Simulation summary

tetragonal In1 Pd2 Ta1 (space group P4/mmm) | r2SCAN | volume: 16.8 Å³ per atom
rhombohedral As2 Ga4 In1 P3 (space group R3m) | r²SCAN+rVV10 | volume: 22.1 Å³ per atom
trigonal Hf1 Pt1 S6 Ti1 (space group P3m1) | BEEF-vdW | mean electron mass: 1.09 electron masses
AgCuGa2 (space group Pmm2) | PBEsol | lowest optical phonon at the zone centre (negative if imaginary): 46.85 cm⁻¹
tetragonal O2 Te1 Y2 (space group I4/mmm), +1.6% uniaxial strain along [100] | HSE06 | computed band gap: 1.55 eV
hexagonal Mo1 N4 Ru1 Ti2 (space group P-6m2) | OFR2 | volume: 9.8 Å³ per atom
PtPd2Cu (space group P4/mmm) | HSE06 | density of states within about 0.2 eV of the Fermi level: 0.673 states/eV per atom | mean Fermi velocity: 5.097 10⁵ m/s | shear modulus (Hill average): 54.30 GPa | Young's modulus (Hill average): 148.6 GPa | elastic constant C11: 235.8 GPa | elastic constant C12: 144.4 GPa
rhombohedral K3 Sb1 Se3 (space group R3m) | SevenNet-0 (machine-learned potential) (remark: without LO-TO splitting) | top optical phonon: 187 cm⁻¹
trigonal Al1 As3 B1 Ga1 (space group P3m1) | PET-OMat-S (machine-learned potential) | energy of formation: -0.08 eV per atom
tetragonal As3 Cd4 Cs1 (space group P4/mmm) | PET-OMAD-S (machine-learned potential) | elastic constant C44: 11.43 GPa | Poisson's ratio (Hill average): 0.279 | longitudinal speed of sound in a polycrystal: 2.802 km/s | transverse speed of sound in a polycrystal: 1.552 km/s | elastic Debye temperature: 172.0 K
tetragonal Fe1 Ti4 (space group I4/m), +0.8% biaxial strain in the (001) plane | BEEF-vdW | volume: 15.5 Å³ per atom
rock-salt CdS (space group Fm-3m), +1% biaxial strain in the (110) plane, other dimensions held | LDA | lowest optical phonon at the zone centre (negative if imaginary): 124.5 cm⁻¹
tetragonal Au1 Pd1 Zr4 (space group P4/mmm) | r²SCAN+D3(BJ) | computed band gap: 0.00 eV
triclinic Ga2 H2 S1 Te1 (space group P1) | r²SCAN+D3(BJ) | mean distance from Te to its 3 nearest neighbours: 2.633 Å
orthorhombic C3 Sn2 Zr1 (space group Imm2) | PBEsol | volume: 16.1 Å³ per atom
trigonal C2 La1 N1 Y2 (space group P-3m1), +2% biaxial strain in the (0001) plane | HSE06 | volume: 17.5 Å³ per atom